Calculated properties

Formula  Symmetry  System  Functional  Result
TlBiSe2 (thallium bismuth selenide)  #166  neutral vacant Se site, Se-rich growth conditions  r2SCAN+rVV10  formation energy E_f 2.06 eV
CaRh2Si  #194  (11-24) surface  r2SCAN  work function φ 3.68 eV